Calculated properties

r2SCAN+SOC run on Mo5N8V3 in P2/m, neutral missing N atom (Va_N) (site 3 of 4), 32 atoms per supercell finished: density of states N(E) averaged over approximately EF ± 0.4 eV = 0.392 states/eV per atom